First-principles data

DFT (PBEsol) predicts that Li on the Zn site in Ti2Ir2Co2ZnIn (P-4m2) (1 in 4) has a N(E) within ~0.4 eV of EF of 0.494 states/eV per atom, a spin polarization near the Fermi level of 25.89 %, a total magnetic moment per cell of 3.086 μB and a maximum spin magnetic moment on a single atom of 0.478 μB. DFT-LDA predicts that a (100) slab of BaAuIn2Ge (I4mm) (4.7 Å film) has an electron work function of 3.88 eV.